Simulation summary

TASK predicts that Al on Ga's site with added F near the interface of amorphous HfO2 on amorphous InGaZnO4 (1.0 Å into the amorphous InGaZnO4 from interface 1) (remark: one site in one model; shallow levels aren't counted; the passivant doesn't stay bonded at the defect; includes a wider rearrangement of the stack) has a stable charge with the Fermi level at the VBM of amorphous InGaZnO4 of 1 e and a stable charge with the Fermi level at the CBM of amorphous InGaZnO4 of -1 e. HISS gives Ga substituting for Si near the a-SiO2/a-InGaZnO4 interface (1.9 Å from interface 1 in a-SiO2, coordinated by 4 O) (remark: one site in one model; shallow levels aren't counted) a stable charge with the Fermi level at the VBM of amorphous InGaZnO4 of 0.00 e and a stable charge with the Fermi level at the CBM of amorphous InGaZnO4 of -1 e. HSE predicts that a V_O complex with 2 N replacing 2 neighboring O, near the a-Al2O3/a-InGaZnO4 interface (at a depth of 5.1 Å in amorphous Al2O3 from interface 1) (remark: one site in one model; shallow levels aren't counted; the defect moves or rebonds away from this site; includes a wider rearrangement of the stack; a more oxidized form may be more stable) has a stable charge with the Fermi level at the VBM of amorphous InGaZnO4 of 6 e.